DFT results

SiH2OC(CH3)(CHC(CH3)(O)) adsorbed on Ru(0001) was studied in rev-vdW-DF2, where its d_min(O–Ru), adsorbate O to surface Ru equals 2.05 Å, its d_min(C–Ru), adsorbate C to surface Ru equals 2.21 Å, its d_min(Si–Ru), adsorbate Si to surface Ru equals 2.38 Å, its d_min(H–Ru), adsorbate H to surface Ru equals 1.70 Å, its longest C-C bond length in the adsorbate equals 1.52 Å and its largest C-O bond length inside the adsorbate equals 1.48 Å.